Task: estimate the PBE result for a Li_{Ag} center in tetragonal RuNi2AgAl4 in P4/mmm (1 in 4) (remark: doubtful: it includes the strain energy of another functional's geometry).
Answer: substitution energy -0.5 eV